First-principles data

Crystal & Symmetry & Case & Theory & Work function [eV] \\
\hline
Au2Al & Cmc21 & (010) surface, 8.8 Å film & DFT (r2SCAN) & 4.67 \\